Computed values

| formula | symmetry | case | theory | remark | result |
|---|---|---|---|---|---|
| Na segregated at the Σ3 (111)[1-10] symmetric tilt grain boundary in fcc Cu | - | one solute atom per 0.66 nm² | DFT (PBEsol) | only its sign in r2SCAN was checked against measurements | Rice-Wang change in work of separation per solute atom, solute left in its as-cleaved position (negative if embrittling) -2.05 eV |
| dipalladium silicide | P-62m | niobium diffusing interstitially | r2SCAN meta-GGA | not checked against measurements; a lower, disordered structure isn't counted | migration energy along [001] 2.28 eV; migration barrier in all three dimensions 3.29 eV; transition-state solution energy of Nb, highest saddle, vs. elemental bulk Nb 3.62 eV |
| monoclinic HfO2 | P21/c | C on O's site next to Lu on Hf's site, in its lowest form at each charge | DD-r2SCAN | not checked against measurements | P<sub>min</sub> (q = +3, E<sub>F</sub> at VBM), lowest principal value of the elastic dipole tensor P<sub>ij</sub> (P > 0 for expansion) 4.1 eV; second-largest principal value of the elastic dipole tensor P<sub>ij</sub> at q = +3 with the Fermi level at the valence band edge (positive sign for expansion) 13.7 eV; P<sub>max</sub>(q = +3, E<sub>F</sub> = E<sub>VBM</sub>), largest eigenvalue of the elastic dipole tensor (positive = expansion) 22.3 eV |
| [VO(H<sub>3</sub>SiO<sub>4</sub>)<sub>2</sub>(H<sub>2</sub>O)<sub>3</sub>]⁺ in aqueous solution | - | octahedral, singlet, ligand bound by 2 O, protonated at O ×6; ligand, in any protonation state: silicate | ωB97M-V/SMD//B3LYP-D4 with 12 explicit outer waters | - | combined IAO charge of all outer-sphere H2O molecules 0.59 e |
| free-standing graphene membrane with a 21.8° 5-7 tilt grain boundary and one Br atom | - | at the transition state for passing through | r2SCAN+rVV10 | bonds of the sheet break open; within the noise | harmonic vibrational frequency of the guest, 3rd highest, sheet atoms fixed, negative = imaginary -73 cm^-1 |
| layered hexagonal AlN alloyed with Be and Hf (12.5% and 12.5% of the cation sublattice, respectively), flat layers imposed | - | stress-free, one quasi-random Al36Be6Hf6N48 cell | r2SCAN+rVV10 | - | ECN(Al) 4.4; average length of bonds to Al 1.937 Å; ECN(Hf) 4.7; average length of bonds to Hf 2.062 Å; ECN(Be) 3.5; average length of bonds to Be 1.849 Å |
| amorphous HfO2 on amorphous SiO2 | - | Hf atom (bonded to 6 O at 1.94 to 2.23 Å; 4.2 Å from the defect's centre; 1.1 Å into the amorphous HfO2 from the interface) at interstitial O (charge -2; 1.4 Å into the amorphous SiO2 from the interface) in a stack | r2SCAN ΔSCF on HSE06 geometries | atoms' shifts narrowly missed their lab check; one small model of the interface; includes a wider rearrangement of the stack; a lower structure may be missing; the frozen core made Hf's shifts 21% too large in test molecules | change in the same atom's Hf 4f binding energy on introducing the defect -0.77 eV |
| a-Ga-Zn-O (cation ratio Ga:Zn = 1:5) | - | O vacancy (charge +1) | LAK on r2SCAN geometries | not checked against measurements; a learned potential made the glass; such forms are almost never the stable ones; some sites may ionize in a larger cell; some sites aren't minima in HSE06; some sites have a separate and much higher structure than the next lower charge's | square root of the second central moment of the full In, Ga and H EPR hyperfine pattern (mean over 31 sites) 31.8 mT; lowest root-mean-square width of the overall ESR hyperfine envelope from In, Ga and H nuclei among 31 sites 0.2 mT; σ of the entire EPR pattern (In, Ga and H hfs), max of 31 sites 83.9 mT; 1σ variation in the total rms hyperfine broadening of the ESR spectrum by In, Ga and H nuclei over 31 sites 31.5 mT |
| amorphous mixed oxide of indium, gallium and zinc in the atomic proportions 10:1:1 | - | Zn atom (bonded to 4 O at 1.93 to 2.19 Å), defect-free, quenched sample 7 | r2SCAN meta-GGA | such values missed their lab check; a learned potential made the glass | ⁶⁷Zn quadrupole coupling C_Q (eQV_zz/h) 26.3 MHz; quadrupolar asymmetry 0.42 |
| adsorbate-free RuAl(110) | - | ordered monolayer of the thiol C11H24S (R-SH → RS* + ½ H2, R = undecyl), 5.32 molecules per nm², 2 per cell | optB88-vdW on rev-vdW-DF2 geometries | not checked against measurements; r2SCAN+rVV10's magnetism here may be an artefact | reaction energy per molecule relative to the uncoated surface and gas-phase molecules (negative = favorable) -3.16 eV |
| (101) surface of α-cristobalite SiO<sub>2</sub> with 4.9 Q³ silanols per nm² | - | reaction O-SiH2(NMe2)* + NH3 → O-SiH2(NH2)* + HNMe2 (co-reactant's ligand exchange; following O-H* + SiH2(NMe2)2 → O-SiH2(NMe2)* + HNMe2; the grafted Si is bonded to one O of the surface), 1.63 nm² cell | transition-state theory on HSE06-D3(BJ)//r2SCAN+rVV10 with a ωB97M-V cluster correction | r2SCAN+rVV10 missed its lab check on barriers; a higher saddle may lie on the way | log10 reaction rate (s⁻¹ per free site, from the gas, 1 Torr, 100 °C) -4.0; log10 reaction rate (s⁻¹ per free site, from the gas, 1 Torr, 200 °C) -3.1; log10 reaction rate (s⁻¹ per free site, from the gas, 1 Torr, 300 °C) -2.6; log10 reaction rate (s⁻¹ per free site, from the gas, 1 Torr, 400 °C) -2.1; log10 surface reaction rate constant (s⁻¹, from the adsorbed state, 100 °C) -0.7; log10 surface reaction rate constant (s⁻¹, from the adsorbed state, 200 °C) 1.7 |
| ordered In<sub>0.75</sub>Al<sub>0.25</sub>As | P-43m | manganese substituting for indium, an ordered alloy, in the growth that favours it most, with chemical potentials relative to the elements of -1.04 eV for Mn and -0.72 eV for In | r2SCAN+rVV10 with HSE06 band edges | not converged with the cell's size; not checked against measurements | formation energy in the 0 charge state with the Fermi level at the valence band maximum 1.11 eV |
| a-Ga-Zn-O (cation ratio Ga:Zn = 1:1) | - | O atom (bonded to 1 Ga and 3 Zn; 3.62 Å from the defect) at an O vacancy (charge 0; the missing O was bonded to 2 Ga and 1 Zn; nearest metals Ga at 1.2 Å, Ga at 1.7 Å, Zn at 2.7 Å, Ga at 3.1 Å and Zn at 3.3 Å) | LAK on r2SCAN geometries | such values missed their lab check; a learned potential made the glass | ¹⁷O NMR quadrupolar coupling parameter C_Q 3.75 MHz |
| ZrO<sub>2</sub>(-111) (monoclinic, hydroxylated, bridging OH at 4.5 nm⁻²) | - | Cl atom (in BCl2; bonded to B, and to Zr of the surface; one of 2 alike) of the adsorbed product of the step O-H* + BCl3 → O-BCl2* + HCl, coverage 0.75 per nm² | r2SCAN+rVV10 | the product may have lower forms | bond length d(Cl-B) 2.04 Å; Cl–Zr bond length to the surface 2.69 Å; vertical distance above the highest heavy atom of the adsorbate-free surface 1.2 Å |
| 4H-carborundum | - | cobalt interstitial, 4H polytype, charge -1 | r2SCAN meta-GGA | such values missed their lab check | initial-state C 1s core-level binding-energy shift relative to the perfect crystal, averaged over 4 atoms 2.0 Å from the defect center -0.17 eV; initial-state C 1s core-level binding-energy shift relative to the perfect crystal, averaged over 5 atoms 3.6 Å from the defect center -0.35 eV; C 1s binding energy shift relative to defect-free bulk in the initial-state approximation (single atom 4.8 Å from the defect centre) -0.38 eV |
| Si(100)-(2×1), with one OH and one H on each dimer, and every OH on the same side of the row | - | N atom (bonded to 2 C and Al; accepting an H bond from O) of intact adsorbed Al(NMe2)3, coverage 0.85 per nm² | r2SCAN ΔSCF on r2SCAN+rVV10 geometries | its lab check passed, but had no case like this; the surface is metastable, as it has a lower form; at best metastable, as a reacted form is lower | E<sub>B</sub>(N 1s) (adsorbate-free surface E<sub>vac</sub> = 0, calibrated to one experimental line) 402.37 eV |
| a-In-Ga-O (cation ratio In:Ga = 1:2) | - | O atom (bonded to 1 In and 2 Ga; 2.72 Å from the defect) at an O vacancy with one H 2.3 Å away (charge -1; as H on metal; the missing O was bonded to 1 In and 3 Ga; the metals nearest to the vacant site are Ga at 1.6 Å, Ga at 1.7 Å, Ga at 2.3 Å, In at 2.7 Å and Ga at 3.3 Å) | r2SCAN meta-GGA | not checked against measurements; a learned potential made the glass; metals trap two of the electrons, and in HSE06 such forms are almost never as stable as charge +1; without the cell's charged background, about 0.2 eV higher per unit of positive charge; with the core hole its sign may differ | O 1s binding energy shift in the initial-state approximation, relative to the O mean in the pristine film 0.09 eV; O 1s binding energy shift without final-state effects, relative to the same atom in the absence of the defect 0.28 eV |
| F ingress at the Si-terminated (10-12) face of TaSi<sub>2</sub> | - | the most weakly bound atom of an adsorbed layer of 9.8 F atoms/nm² (10 per cell), with the others left on the surface, from its most stable site on the surface to that up to 2.15 Å deep | r2SCAN+rVV10 on rescaled rev-vdW-DF2 geometries | not checked against measurements; the layer reconstructs the surface, and other reconstructions may be lower; metastable, as a structure with a displaced host atom lies lower; a lower minimum on the outer side makes the barrier from there higher; the saddle leads to a state with another adatom moved | energy barrier for the entire pathway, neglecting zero-point vibrational energy 3.40 eV |
| loss of one H atom from adsorbed CH<sub>3</sub>OH to the Rh(111) surface, leaving CH<sub>3</sub>O* and H*, at a PF<sub>3</sub> precoverage of 3.0 per nm² | - | 1.01 nm² cell | harmonic transition-state theory on rev-vdW-DF2 | this method missed its lab check on clean surfaces' barriers | log10 k<sub>f</sub>(200 °C) in s⁻¹ 5.8; log10 k<sub>f</sub>(300 °C) in s⁻¹ 7.0; log10 k<sub>f</sub>(400 °C) in s⁻¹ 7.9; 300 °C reverse rate constant per site at unit coverages, log10(k/s⁻¹) 5.7 |
| Ir thermal ALD on Ir(111) with Ir(CH<sub>2</sub>CHCH<sub>2</sub>)(CO)<sub>3</sub> as the precursor and N<sub>2</sub>H<sub>4</sub> as the co-reactant | - | doses: 10 Pa for 2 s then 100 Pa for 10 s, with 5 s purges | a mean-field microkinetic model on optB88-vdW//rev-vdW-DF2 (worse than guessing on published processes) | this model missed its lab check; the model has no sink for the precursor's carbon, so any that stays limits growth; unlimited, CVD-like growth from an endless supply of gas, with solid C favoured | net number of Ir atoms deposited per unit area per cycle at 300 °C 23 atoms/nm²; net number of Ir atoms deposited per unit area per cycle at 400 °C 1400 atoms/nm² |
| the gas-phase dissociative ionization e⁻ + S(OtBu)2 → S(OtBu) + OtBu⁺ (rearranged) + 2 e⁻ | - | - | B2GP-PLYP-D3(BJ)//ωB97X-D3(BJ) | not checked against measurements | thermochemical threshold E<sub>th</sub>(0 K) 8.55 eV |
| β-ZrF4(100) | - | ligand transfer F* + SiHCl(CH3)2 → H* + SiFCl(CH3)2, which hands H to a top Zr atom (originally bonded to 6 F), 1.54 nm² cell | HSE06-D3(BJ)//r2SCAN+rVV10 | r2SCAN+rVV10 missed its lab check on barriers; a lower path may exist | activation barrier relative to the adsorbed state 0.92 eV; transition-state energy relative to the separated reactants 0.21 eV; E<sub>a</sub>,rev (from the adsorbed products) 0.36 eV; overall energy barrier, desorption included (largest energy rise from any state to any later state) 1.69 eV |
| wurtzite GaN | P63mc | Nb on Ga's site, charge +1, spin 1/2, about C1 symmetry, nucleus: Ga with 4 N at 1.94 to 1.97 Å, 3.29 Å from the atom with the most spin | HSE06 hybrid DFT | the isotropic part lacks core polarization | principal value of A(⁶⁹Ga) closest to zero 75.0 MHz; ⁶⁹Ga A-tensor eigenvalue of intermediate magnitude 75.8 MHz; ⁶⁹Ga principal hyperfine coupling constant (largest in magnitude) 88.3 MHz |
| diffusion of magnesium along a Σ7 (321)[-111] symmetrical tilt grain boundary in face-centered cubic aluminum | - | - | r2SCAN meta-GGA | this method missed its lab check | energy of substitutional Mg above the most favourable Mg configuration there 0.00 eV; energy difference between the substitutional Mg–vacancy pair on Al sites and the most stable state of Mg there 0.23 eV; energy of interstitial or interstitialcy Mg above the most favourable Mg configuration there 0.38 eV |